Cu₆Zn₃Ge (copper zinc germanide) (P2₁/m) / r2SCAN meta-GGA / ρλ product along the least favorable axis 12.4 ×10⁻¹⁶ Ω m²
BaCsPS₄ (Pnma) / r²SCAN+rVV10 / b-axis electron effective mass 0.56 m_e / electron effective mass along the c axis 0.65 m_e / me* along a 0.90 m_e
B₃H₈Na (Pmmn) / r²SCAN+rVV10 shifted to the HSE06 gap / static index of refraction (electronic only) 1.63 / ε_inf 2.65 / 589 nm refractive index 1.65 / optical birefringence (λ → ∞) 0.072 / birefringence at 589 nm 0.077 / Abbe coefficient 48
YMgNi intermetallic (C2/m) / r2SCAN meta-GGA / CIELAB lightness 79 / CIELAB a* 3 / b* 1 / CIELAB chroma C* 4